Simulation summary

Crystal & Symmetry & Case & Method & Remark & Result \\
\hline
MgO$_{6}$Zn$_{5}$ & Cm & - & r²SCAN & - & K$_{0}$ 145 GPa \\
Be$_{4}$Se$_{3}$Te & Pmn2$_{1}$ & - & r²SCAN & - & atomic volume 18.5 Å3/atom \\
CoPdPt & R3m & - & r²SCAN & - & enthalpy of formation -0.04 eV per atom \\
Ca$_{5}$Rb$_{2}$Sr$_{2}$ & P$\bar{3}$m1 & - & r²SCAN+rVV10 & - & D$_{calc}$ 1.92 g/cm3; energy relative to the most stable decomposition products 70 meV/atom; atomisation energy per atom 1.78 eV per atom; DOS at E$_{F}$ 0.80 per eV per atom \\
AlGeSe & R-3m & carriers: holes & HSE06 & - & HSE06 hole effective mass along the lightest direction 0.18 mₑ; hole density-of-states effective mass (HSE06) 0.72 mₑ; assured HSE06 hole DOS effective mass 0.72 mₑ; valence band complexity factor N$_{v}$*K* from HSE06 4.2; assured N$_{v}$*K* for holes (HSE06) 4.2; minimum same-k energy spacing between the topmost valence band and the next near the valence band maximum in HSE06 0.18 eV \\
Ba23HgSb8(BO3)8 & Cm & - & HSEsol & - & calculated band gap with SOC 0.48 eV; D$_{calc}$ 5.17 g/cm3; energy relative to the most stable decomposition products 50 meV/atom \\
CsLaTe$_{4}$ & P4/nbm & - & r²SCAN+rVV10 & - & atomic volume 39.3 Å3/atom \\
Ni$_{2}$Pt$_{3}$ & P$\bar{1}$ & - & r²SCAN & - & K$_{0}$ 227 GPa \\
Cu$_{2}$Se$_{4}$SiZn & P$\bar{4}$2m & - & SCAN & - & magnetic moment 0.00 μ_B/atom \\
B5O6Cl3 & R-3c & - & HSE06 & - & magnetic moment 0.00 μ_B/atom \\
Ga$_{2}$SeTe & P6$_{3}$mc & (11$\bar{2}$0) surface & r²SCAN+rVV10 & - & surface energy 0.69 J/m² \\
Hf2N2Te & P63/mmc & - & r²SCAN & - & D$_{calc}$ 9.99 g/cm3; energy relative to the most stable decomposition products 331 meV/atom; atomisation energy per atom 6.23 eV per atom; DOS at E$_{F}$ 0.20 per eV per atom \\
Au$_{2}$N$_{3}$Nb$_{4}$ & R$\bar{3}$m & - & revTPSS & - & magnetic moment 0.00 μ_B/atom \\
AsHfKO$_{5}$ & Pna2$_{1}$ & - & r²SCAN & - & G 43 GPa; modulus of elasticity 105 GPa \\
Br$_{2}$Cl$_{4}$KPbRbSn & P2$_{1}$/m & (100) surface & r²SCAN+rVV10 & - & surface energy 0.22 J/m² \\
CoGa$_{3}$Ni$_{2}$Ti$_{3}$ & P$\bar{6}$ & - & r²SCAN & - & magnetic moment 0.02 μ_B/atom \\
GeIn$_{2}$Te$_{6}$ & C2/c & - & HSE06 & - & calculated lowest direct bandgap 1.38 eV \\
AsP$_{14}$S$_{2}$ & Pc & - & r²SCAN+rVV10 & - & interlayer sliding barrier 1.06 meV/Å^2 \\
Bi$_{2}$HgIr$_{9}$Sn$_{8}$ & P$\bar{3}$m1 & (0001) surface & r²SCAN & - & WF 4.39 eV \\
Li$_{5}$O$_{30}$V$_{12}$ & Amm2 & - & r²SCAN & - & D$_{calc}$ 3.13 g/cm3; energy relative to the most stable decomposition products 36 meV/atom; atomisation energy per atom 5.71 eV per atom \\
Sr4GeTe2 & I-42d & (001) surface & r²SCAN & - & surface energy 0.55 J/m² \\
Au$_{7}$In$_{3}$Pd$_{8}$ & Amm2 & (119) surface & r²SCAN & on the first side of (119), with the saddle 0.16 eV below the gas & dissociative adsorption barrier of gas-phase H$_{2}$ (r2SCAN) 0 eV \\
IrSnTa & P4$_{2}$/mmc & - & r²SCAN & - & D$_{calc}$ 13.68 g/cm3; atomisation energy per atom 6.65 eV per atom \\
As$_{2}$BeCa$_{2}$ & Ibam & start: r²SCAN & G0W0 from r²SCAN & - & lowest direct E$_{g}$^QP (G0W0 from r2SCAN) 2.05 eV; direct QP gap minus fundamental QP gap (G_0W_0 from r2SCAN) 0.33 eV \\